SCAN+rVV10 run on ScPd2Mg2 in P-3m1, No. 164 finished: theoretical band gap = 0.00 eV
RS-DDH run on ordered MgTe0.75S0.25 in Cm, No. 8 finished: theoretical band gap = 3.14 eV
r2SCAN meta-GGA run on HfSH2 in R3m, No. 160 finished: theoretical band gap = 0.72 eV
PBEsol+D3(BJ) run on KAuSeS in Pmc2_1, No. 26 finished: theoretical band gap = 0.90 eV
r2SCAN meta-GGA run on Y2ScGa6 in P6/mmm, No. 191 finished: theoretical band gap = 0.00 eV
SOGGA11-X run on YO2 in Immm, No. 71 finished: theoretical band gap = 7.29 eV
GW (G0W0@r²SCAN) run on SeICl in P1, No. 1 finished: theoretical band gap = 2.30 eV
HISS run on MgCd3Ge2O8 in R-3m, No. 166 finished: theoretical band gap = 3.79 eV
DFT-LDA run on AlBN2 in Pmc2_1, No. 26, at 6 gigapascals finished: theoretical band gap = 4.09 eV
HSE06 hybrid DFT run on In3Al3Sb2As4 in P3m1, No. 156, (11-20) plane strained biaxially by -3% finished: theoretical band gap = 0.91 eV
HSEsol run on HfNbMo in Imma finished: theoretical band gap = 0.00 eV
PBEsol+D3 run on Ga2AlNP2 in P3m1, No. 156, ε_biax = +3% in the (0001) plane, all other strains zero finished: theoretical band gap = 0.00 eV
evGW0@r²SCAN run on K3NaW2O8 in P-3m1, No. 164 finished: theoretical band gap = 7.44 eV
PBEsol+DMFT run on Ta3RuN4 in P-6m2, No. 187 finished: theoretical band gap = 0.00 eV
DFT (PBEsol) run on YLu3Zn2In2 in I4mm, No. 107 finished: theoretical band gap = 0.00 eV
DFT (PBEsol) run on LaIrZn in P-6m2, +2.4% uniaxial strain along [1-100], other dimensions held finished: theoretical band gap = 0.00 eV
DFT-LDA run on Mg4CdS5 in I-4m2 finished: theoretical band gap = 2.59 eV
N12-SX run on MgLaYAl in F-43m, No. 216 finished: theoretical band gap = 0.00 eV
MN12-SX run on MgCd2S2Se in Imm2, No. 44, at 3 gigapascals finished: theoretical band gap = 2.47 eV
B1WC run on Al2B3N5 in Imm2, No. 44 finished: theoretical band gap = 4.38 eV
r2SCAN meta-GGA run on ScRh5 in Cmmm, No. 65 finished: theoretical band gap = 0.00 eV
HSEsol run on W6SiAs in Pm-3, No. 200, at the lattice parameters of V6SiAs finished: theoretical band gap = 0.00 eV
PBEsol+DMFT run on Hf2TaTiN2 in Amm2 finished: theoretical band gap = 0.00 eV
HISS run on AgF3 in P6_322, No. 182, at the lattice parameters of CuF3 finished: theoretical band gap = 0.00 eV